First-principles data

Zr2TcIn (P4/mmm) by r2SCAN meta-GGA → density 8.23 g/cm³, energy above competing phases -8 meV/atom, cohesive energy 5.47 eV/atom, states at Fermi level 0.26 per eV per atom